Computed values

Task: estimate the ωB97M(2)//PBE0-D3(BJ) result for gaseous [Mo(OH)4]2 (remark: a ground state's spin is unsure).
Answer: energy of the broken-symmetry singlet relative to the quintet -0.3 kJ/mol